First-principles data

| crystal | space group | functional | total magnetic moment per atom [μ_B/atom] |
|---|---|---|---|
| K2TlCo8Te8 | P4/mmm, no. 123 | r²SCAN | 0.00 |
| CoPtP4 | P21/c | r²SCAN | 0.00 |
| CaGa2P2 | P6_3/mmc, no. 194 | HSE06 | 0.00 |
| La3Sb5Te12 | R3m, no. 160 | optB86b-vdW | 0.00 |